Calculated properties

Q: What does PBEsol give for In4BAs2Sb3 (R3m, no. 160)?
A: The DOS within ~0.2 eV of E_F is 0.091 states/eV per atom.

Task: estimate the LDA result for Sn3SiS4Se4 (P-3m1, no. 164) (remark: doubtful: the gap is so narrow that the bands may be inverted).
Answer: electron effective mass 0.41 mₑ